{"formula": "Hf2Al", "sg": "Cmcm, #63", "xc": "LDA", "DOS near EF (about ±0.4 eV) [states/eV per atom]": 0.836}
{"formula": "TaCo3", "sg": "I4/mmm, #139", "xc": "LDA", "DOS near EF (about ±0.4 eV) [states/eV per atom]": 1.295}
{"formula": "RhLiZnGa", "sg": "P-1, #2", "case": "2 + 2 superlattice", "xc": "r2SCAN", "DOS near EF (about ±0.4 eV) [states/eV per atom]": 0.258}
{"formula": "Ir3SiGe", "sg": "P2/m, #10", "case": "1 + 1 superlattice", "xc": "LDA", "DOS near EF (about ±0.4 eV) [states/eV per atom]": 0.250}
{"formula": "Ta2Co", "sg": "I4/mcm", "xc": "LDA", "DOS near EF (about ±0.4 eV) [states/eV per atom]": 0.941}
{"formula": "CdPbZr6", "sg": "P4/mmm", "case": "1 + 1 superlattice", "xc": "HSE06", "DOS near EF (about ±0.4 eV) [states/eV per atom]": 0.668}
{"formula": "AuAlZn", "sg": "P4/nmm", "case": "3 + 3 superlattice", "xc": "PBEsol", "DOS near EF (about ±0.4 eV) [states/eV per atom]": 0.340}
{"formula": "CdZr3", "sg": "I4/mmm, #139", "xc": "BLYP", "DOS near EF (about ±0.4 eV) [states/eV per atom]": 1.017}
{"formula": "Zr2Ti2Mn3Rh", "sg": "P4mm, #99", "case": "2 + 2 superlattice", "xc": "LAK", "remark": "doubtful", "DOS near EF (about ±0.4 eV) [states/eV per atom]": 0.801, "spin polarisation of the electronic states near the Fermi level [%]": -35.53, "largest atomic spin magnetic moment [μB]": 3.645}
{"formula": "Pt2CuAl3", "sg": "Cmmm, #65", "xc": "r2SCAN", "DOS near EF (about ±0.4 eV) [states/eV per atom]": 0.218}
{"formula": "Ti2CoSb", "sg": "P21/m", "xc": "HSE06", "DOS near EF (about ±0.4 eV) [states/eV per atom]": 0.434}
{"formula": "YSiGe", "sg": "P6/mmm, #191", "case": "3 + 3 superlattice", "xc": "r2SCAN+D3(BJ)+SOC", "remark": "doubtful", "DOS near EF (about ±0.4 eV) [states/eV per atom]": 0.505}
{"formula": "InAlNAs", "sg": "P3m1, #156", "xc": "PBEsol", "DOS near EF (about ±0.4 eV) [states/eV per atom]": 0.106}
{"formula": "HfZrNi2Au2Si4", "sg": "P-4m2", "case": "1 + 1 superlattice", "xc": "r2SCAN-L", "DOS near EF (about ±0.4 eV) [states/eV per atom]": 0.365}
{"formula": "OsRuN4", "sg": "P2/m, #10", "case": "1 + 1 superlattice", "xc": "HSE06", "DOS near EF (about ±0.4 eV) [states/eV per atom]": 0.193, "Voigt–Reuss–Hill shear modulus [GPa]": 237.0, "Young's modulus (Voigt–Reuss–Hill average) [GPa]": 585.6, "highest zone-center phonon frequency of the computed cell [cm⁻¹]": 1041, "ν_VRH": 0.236, "longitudinal wave velocity of the polycrystalline aggregate [km/s]": 7.937}
{"formula": "CoPtNiSi3", "sg": "R3m", "xc": "BLYP", "DOS near EF (about ±0.4 eV) [states/eV per atom]": 0.478}